Q: What does DFT (r2SCAN) give for B interstitial migration in NiSi (nickel silicide) (Pnma) (at the highest saddle for diffusion in three dimensions, B next to 2 Ni and 2 Si)?
A: The Bader charge of B is -0.92 e and the Bader volume of B is 9.7 Å³.

Task: estimate the r²SCAN on r²SCAN+rVV10 geometries result for a B atom (in BCl3HHfO2; bonded to 2 O, and to O of the surface) of the adsorbed product of the step B-O-H* + HfCl4 → B-O-HfCl3* + HCl (earlier: BCl3 binds at O-H and loses Cl as HCl, then H2O replaces the grafted group's Cl with OH, releasing HCl (twice)) on α-cristobalite SiO2(101) with 4.9 single silanols per nm² (coverage 0.61 per nm²) (remark: the product may have lower forms).
Answer: Bader charge of B (ground state) 2.37 e, Bader charge of B (with the core hole, counting its charge) 2.13 e and adsorbate's gain of Bader electrons with the core hole (which overstates the charge transfer) 0.43